Computed values

Compound, Symmetry, Case, Functional, Atomic volume [A^3/atom]
NbReS2Se2, P-6m2, -, optB88-vdW, 21
NbTa₂K₃O₉, #123, +1% biaxial strain in the (110) plane, PBEsol, 13
Zn₂Mg₃O₅, #139, at 5 GPa, PBE+D3, 9
Ag5NiSn2, Pmm2, -, PET-OMat-S (machine-learned potential), 18